Calculated properties

Y2(O2)3 (R-3c) / DFT-r2SCAN / magnetization M: 0.00 Bohr magnetons per atom
Zn2Sc6N (R-3) / DFT-r2SCAN / magnetization M: 0.00 Bohr magnetons per atom
ZrSi3 (Cmcm) / DFT-r2SCAN / magnetization M: 0.00 Bohr magnetons per atom
Y2O2(O2) (P3121) / DFT-r2SCAN / magnetization M: 0.00 Bohr magnetons per atom
Ta4CuNa3O12 (P-4m2) / DFT-r2SCAN / magnetization M: 0.00 Bohr magnetons per atom
RbBeNbO4 (P31c) / DFT-r2SCAN / magnetization M: 0.00 Bohr magnetons per atom
Ti3ZrCdCa3O12 (P2) / HSEsol / magnetization M: 0.00 Bohr magnetons per atom
NdPtAl (Pnma) / DFT-r2SCAN (remark: 4f moments left out) / magnetization M: 0.00 Bohr magnetons per atom
ReBa3N4Br (Pnma) / r2SCAN+rVV10 / magnetization M: 0.00 Bohr magnetons per atom
Ni11Ta12B10 (P-6m2) / revTPSS / magnetization M: 0.00 Bohr magnetons per atom
Th2La2O7 (R-3m) / DFT-r2SCAN / magnetization M: 0.00 Bohr magnetons per atom
Os4YSi2 (P42/mnm) / DFT-r2SCAN / magnetization M: 0.00 Bohr magnetons per atom
Zr3Te (Amm2) / DFT-r2SCAN (remark: the magnetic order is undecided) / magnetization M: 0.00 Bohr magnetons per atom
NH4NaLi2Lu2Be2ScF17 (R3) / DFT-r2SCAN / magnetization M: 0.00 Bohr magnetons per atom
V4N (P3121) / DFT-r2SCAN / magnetization M: 0.00 Bohr magnetons per atom
Ca(BF4)2 (I41/acd) / DFT-r2SCAN / magnetization M: 0.00 Bohr magnetons per atom
N (P42/mnm) / r2SCAN+rVV10 / magnetization M: 0.00 Bohr magnetons per atom
RuW2V2 (I4/mmm) / DFT-r2SCAN / magnetization M: 0.00 Bohr magnetons per atom
Os2DySiC (Cmcm) / DFT-r2SCAN (remark: 4f moments left out) / magnetization M: 0.00 Bohr magnetons per atom
Al3Hf5N (P63/mcm) / DFT-r2SCAN / magnetization M: 0.00 Bohr magnetons per atom
ordered CaTe0.125S0.875 (Fm-3m) / DFT-r2SCAN / magnetization M: 0.00 Bohr magnetons per atom
SrLi2SiO4 (I-42m) / DFT-r2SCAN / magnetization M: 0.00 Bohr magnetons per atom
Lu2Hf4Ga3C3 (Cmcm) / DFT-r2SCAN / magnetization M: 0.00 Bohr magnetons per atom
Re2TaTi (Fm-3m) / DFT-r2SCAN / magnetization M: 0.00 Bohr magnetons per atom